Simulation summary

* V_O with added S near the a-HfO2/a-InGaZnO4 interface, at a depth of 0.0 Å in amorphous HfO2 from interface 1: HISS (remark: one site in one model; includes a wider rearrangement of the stack; a lower structure may be missing; the defect moves or rebonds away from this site; not checked against measurements) binding energy Eb referenced to an isolated S atom, positive for a bound state, for the Fermi level at the valence band maximum of amorphous InGaZnO4 13.69 eV, Eb(S) at EF = midgap of a-InGaZnO4 (vs. free S atom, Eb > 0 means bound) 6.59 eV